According to PBE, Mn2In3Pb2 (Pnma) has a theoretical k-mesh bandgap (can be wider than the actual bandgap, values under 0.1 eV given as 0) of 0.00 eV.
According to PBE, As10 Ni4 Sn1 (R3m) has a theoretical k-mesh bandgap (can be wider than the actual bandgap, values under 0.1 eV given as 0) of 0.00 eV.
According to r2SCAN, Ag3 O16 V9 (P-4m2) has a theoretical k-mesh bandgap (can be wider than the actual bandgap, values under 0.1 eV given as 0) of 0.00 eV.
At the PBE+U level, Eu5Cd2Zn3 (P4/mmm) shows a theoretical k-mesh bandgap (can be wider than the actual bandgap, values under 0.1 eV given as 0) of 0.00 eV.
According to r2SCAN, K2Mn2F7 (Imma) has a theoretical k-mesh bandgap (can be wider than the actual bandgap, values under 0.1 eV given as 0) of 0.00 eV.
At the r2SCAN level, SrMn7O12 (Im-3) shows a theoretical k-mesh bandgap (can be wider than the actual bandgap, values under 0.1 eV given as 0) of 0.00 eV.
According to PBE+U, Na4 Ni2 O5 Rb2 (P4<sub>2</sub>/mnm) has a theoretical k-mesh bandgap (can be wider than the actual bandgap, values under 0.1 eV given as 0) of 1.97 eV.
According to r2SCAN, Cr1 F1 O3 Se1 (P2<sub>1</sub>/c) has a theoretical k-mesh bandgap (can be wider than the actual bandgap, values under 0.1 eV given as 0) of 2.12 eV.
At the r2SCAN level, Ag4 Co1 O8 V3 (C2/m) shows a theoretical k-mesh bandgap (can be wider than the actual bandgap, values under 0.1 eV given as 0) of 0.00 eV.
According to PBE+U, Co1 Cs1 F6 Mn1 (Imma) has a theoretical k-mesh bandgap (can be wider than the actual bandgap, values under 0.1 eV given as 0) of 0.94 eV.
According to PBE+U, ErCoO<sub>3</sub> perovskite (remark: 4f levels left out) has a theoretical k-mesh bandgap (can be wider than the actual bandgap, values under 0.1 eV given as 0) of 1.46 eV.
According to PBE+U, Ca1 O5 Sn1 V1 (C2/c) has a theoretical k-mesh bandgap (can be wider than the actual bandgap, values under 0.1 eV given as 0) of 1.39 eV.